First-principles data

When an O atom (bonded to 1 In and 3 Zn; 3.88 Å from the defect) at an O vacancy holding two H (charge +2; as one H on metal and a hydroxyl; the missing O was bonded to 4 Zn; nearest metals Zn at 1.9 Å, Zn at 1.9 Å, Zn at 2.0 Å, Zn at 2.0 Å and Ga at 3.6 Å) in amorphous In-Ga-Zn-O (In:Ga:Zn = 5:1:6) is calculated with r2SCAN (remark: not checked against measurements; a learned potential made the glass; without the cell's charged background, about 0.2 eV higher per unit of positive charge; with the core hole its sign may differ), the initial-state contribution to the O 1s binding energy shift from the average over O atoms in the defect-free film is 0.40 eV and the initial-state O 1s core-level binding energy shift relative to the same atom in the defect-free structure is -0.01 eV.